Calculated properties

| compound | system | theory | remark | result |
|---|---|---|---|---|
| Si2H6 adsorbed on Si-terminated CoSi2(111) precovered with 2.7 Me-amd per nm² | 1.49 nm² cell, Me-amd: N,N'-dimethylacetamidinate | rev-vdW-DF2 | this method missed its lab check on clean surfaces; the layer has a lower arrangement that the search missed; the clean surface's cell may differ in width | change in adsorption energy from the clean surface (positive if weaker) -0.29 eV |
| step in which adsorbed CH3 and adsorbed O react to give adsorbed CH2 and adsorbed OH on Rh(100) | - | harmonic transition-state theory on optB88-vdW//rev-vdW-DF2 | the same calculation in rev-vdW-DF2 missed its lab check on barriers | log10 of the forward rate constant in s⁻¹ (200 °C, per site at unit coverages) 2.6; log10 of the forward rate constant in s⁻¹ (300 °C, per site at unit coverages) 4.3; log10 of the forward rate constant in s⁻¹ (400 °C, per site at unit coverages) 5.4; log10 of the backward rate constant in s⁻¹ (300 °C, per site at unit coverages) 3.2 |